[BaF(H2O)7]⁺ in aqueous solution, distorted dodecahedral, singlet | B3LYP-D4/C-PCM with no outer waters | r(Ba–F): 2.576 Å | shortest Ba–O_w bond distance: 2.810 Å | maximum Ba–O distance to coordinated water: 3.066 Å